r²SCAN predicts that one O atom captured by the Ru monovacancy in Ru2Al3 (No. 139) (remark: not checked against measurements) has a log10 of the vacancies per host atom needed to trap half of the O (100 °C) of -36.4, a log10 of the vacancies per host atom needed to trap half of the O (400 °C) of -20.2 and a log10 of the vacancies per host atom needed to trap half of the O (800 °C) of -12.7.
PBEsol on rescaled r2SCAN geometries gives O trapped at a vacancy of Ti in TiN (Fm-3m) (remark: not checked against measurements) a log10 of the vacancies per host atom needed to trap half of the O (100 °C) of -13.2, a log10 of the vacancies per host atom needed to trap half of the O (400 °C) of -7.8 and a log10 of the vacancies per host atom needed to trap half of the O (800 °C) of -5.3.